Computed values

| crystal | space group | theory | result |
|---|---|---|---|
| Ca1 O8 Ti2 W1 | C2/m, #12 | r²SCAN | mean electron mass 1.60 electron masses |
| Mn2 Ru1 Si1 | Pmm2, #25 | r²SCAN | field gradient Vzz (Ru) 5.23 ×10²¹ V/m²; field gradient's asymmetry (Ru) 0.54; quadrupole coupling size (Ru) 58.2 MHz; highest NQR line (Ru) 16.6 MHz; field gradient Vzz (Si) 1.85 ×10²¹ V/m²; field gradient's asymmetry (Si) 0.85 |